DFT results

Formula; Functional; Remark; Result
Langmuir–Hinshelwood reaction between Al(CH3CH(CH2)CH3)2* and RhCl(PF3)2* yielding Al(CH3CH(CH2)CH3)2Cl* and Rh(PF3)2* on the Al/Rh-terminated RhAl(110) slab; harmonic transition-state theory on r2SCAN+rVV10//rev-vdW-DF2; "the same calculation in rev-vdW-DF2 missed its lab check on barriers; no saddle, as the path falls straight to the products"; "log10 of the forward rate constant in s⁻¹ at 200 °C, per site at unit coverages 10.5; log10 of the forward rate constant in s⁻¹ at 300 °C, per site at unit coverages 11.0; log10 of the forward rate constant in s⁻¹ at 400 °C, per site at unit coverages 11.3"
splitting of adsorbed Ta(NH2)Cl into adsorbed Ta(NH)Cl and one hydrogen adatom on the nitrogen-terminated (10-11) plane of epsilon-phase TaN; harmonic transition-state theory on optB88-vdW//rev-vdW-DF2; the same calculation in rev-vdW-DF2 missed its lab check on barriers; "log10 k_fwd (s⁻¹) at 200 °C 5.3; log10 k_fwd (s⁻¹) at 300 °C 6.6; log10 k_fwd (s⁻¹) at 400 °C 7.6; log10 of the reverse rate constant in s⁻¹ at 300 °C, per site at unit coverages -3.4"